Computed values

At the PET-OMAD-S (machine-learned potential) level, WSb2 (Pa-3) shows a mean atomic volume of 24 Å3/atom.

According to DFT-PBEsol, monoclinic Ni2VSi (P21/m) (at 15 GPa) has a spectral reflectance at 589 nm of 58.16 %, a n(589 nm) of 3.704, an extinction coefficient κ (λ = 589 nm) of 3.644, a n(193 nm) of 1.786 and an extinction coefficient κ (λ = 193 nm) of 2.006.

At the vdW-DF2 level, hexagonal Y2Mg2O5 (P63/mmc) (on the lattice of Mg2Sc2O5) shows an electron band mass of 0.57 mₑ.

At the DFT-r2SCAN level, HfZrTi2Cr2Ru2 (P-4m2) (remark: doubtful) shows a S-wave velocity of the polycrystalline material of 2.939 km s⁻¹ and a Debye temperature from elastic constants of 387.0 K.

According to DFT-HSE06, tetragonal PdPt5Nb4 (P4/mmm) has a formation enthalpy of -0.7 eV/atom.

According to r2SCAN+D3(BJ), monoclinic SbTeSe4 (C2/m) has an average DOS within approximately ±0.4 eV of the Fermi level of 0.315 states/eV per atom and a relative energy E_rel (reference: P2/m ordering) of -1.744 meV/atom.

At the DFT (LDA) level, rhombohedral BiFe2NaO6 (R3) (no spin) shows an average DOS within approximately ±0.2 eV of the Fermi level of 1.282 states/eV per atom.

According to CHGNet 0.3.0 (machine-learned potential), monoclinic Ti3Si5Ge (C2) (-0.75% uniaxial strain along [100]) has a strain energy per atom of 0.198 meV/atom and a uniaxial stress (tension positive) of -0.535 GPa.

According to MACE-MPA-0 (machine-learned potential), tetragonal CuSc3O (P4/mbm) has a mean atomic volume of 16 Å3/atom.

At the DFT-r2SCAN level, orthorhombic SnV3C (Cmcm) shows an average DOS within approximately ±0.2 eV of the Fermi level of 0.724 states/eV per atom.

At the rVV10 level, monoclinic Hg2PdIn2Cl8 (C2/m) shows a theoretical band gap of 1.1 eV.

At the DFT-r2SCAN level, hexagonal Sn3Sc3Si2 (P-62m) (+5.4% shear strain between [1-100] and [11-20]) shows a theoretical band gap of 0.0 eV.

According to DFT-r2SCAN, MgBi2O4 (C2/m) (on the lattice of CdBi2O4) has a theoretical minimum vertical band gap of 2.463 eV.

According to BEEF-vdW, cubic CoTi (Pm-3m) (-2% biaxial strain in the (110) plane) has a theoretical band gap of 0.0 eV. In experiments on unstrained CoTi (Pm-3m), the band gap is 0 eV (a metal, no gap).

At the DFT-HSE06 level, In3S4 (C2/m) (remark: doubtful: it includes the strain energy of another functional's geometry) shows a formation enthalpy of -0.6 eV/atom.

At the DFT-r2SCAN level, rhombohedral AlGaIn5P7 (R3m) shows an a of 4.084 Å, a c-axis length of 70.21 Å, a D_calc of 4.361 g/cm3 and a ⟨d_NN⟩ of 2.468 Å.